compound  symmetry  system  method  DOS within ~0.4 eV of E_F [states/eV per atom]
monoclinic BaBiO3  C2/m  neutral bismuth-site vacancy (VBi) (site 1 of 2), cell size N_atoms = 30  r2SCAN  0.082